Computed values

r2SCAN predicts that a (001)-oriented NaSi surface (C2/c) has an E_surf of 0.3 J m-2.

r2SCAN gives a (311)-oriented PdTiZr surface (Amm2) an E_surf of 1.8 J m-2.

r2SCAN gives the (10-12) surface of Nb2MnFe3 (P63/mmc) an E_surf of 2.7 J m-2.

r2SCAN+rVV10 gives a (010)-oriented Er3O2F5 surface (Pnma) an E_surf of 0.9 J m-2.

r2SCAN predicts that a (201)-oriented Cu5Pd2 surface (C2/c) has an E_surf of 1.5 J m-2.

PBEsol predicts that a (10-10)-oriented Sn3Zr5C surface (P63/mcm) has an E_surf of 1.5 J m-2.

r2SCAN+rVV10 gives a (110)-oriented ZnSO4 surface (F-43m) an E_surf of 0.3 J m-2.

r2SCAN gives a (211)-oriented NiFe2B surface (I-4) an E_surf of 2.6 J m-2.

r2SCAN+U predicts that a (10-1)-oriented CrCuTeO6 surface (Pc) (remark: may be polar) has an E_surf of 1.2 J m-2.

r2SCAN predicts that a (211)-oriented CdCu2Y2 surface (P4/mbm) has an E_surf of 1.2 J m-2.

r2SCAN+rVV10 predicts that a (10-14)-oriented Sr2TeS surface (R-3m) has an E_surf of 0.5 J m-2.

r2SCAN predicts that a (221)-oriented PdSc surface (Pm-3m) has an E_surf of 1.4 J m-2.

r2SCAN gives a (010)-oriented Sc3Se surface (Cmcm) an E_surf of 0.9 J m-2.

r2SCAN gives a (121)-oriented Au4K3 surface (Immm) an E_surf of 0.3 J m-2.

r2SCAN+U gives a (010)-oriented BaMnPO4F2 surface (P21/c) an E_surf of 0.7 J m-2.

RPBE predicts that the (130) surface of Pd3Ge2 (Cmcm) has an E_surf of 0.7 J m-2.

r2SCAN predicts that a (011)-oriented NiZrH3 surface (Cmcm) (no spin) has an E_surf of 1.5 J m-2.

r2SCAN predicts that a (100)-oriented Sn2Cd2As3P surface (C2) has an E_surf of 0.6 J m-2.

r2SCAN predicts that the (101) surface of Ag16Mg7ZnGe8O32 (I-4) has an E_surf of 0.8 J m-2.

r2SCAN predicts that a (310)-oriented PtFe7 surface (Im-3m) has an E_surf of 2.5 J m-2.

r2SCAN+rVV10 predicts that a (0001)-oriented Sb2TeSe2 surface (R3m) has an E_surf of 0.2 J m-2.

r2SCAN+U predicts that a (1-21)-oriented Mg2Fe2Ti2VO24P5 surface (P1) has an E_surf of 0.7 J m-2.

r2SCAN predicts that a (131)-oriented CuTb2KS4 surface (Cmcm) has an E_surf of 0.6 J m-2.

r2SCAN+rVV10 gives a (102)-oriented InKSe2 surface (I-42d) an E_surf of 0.5 J m-2.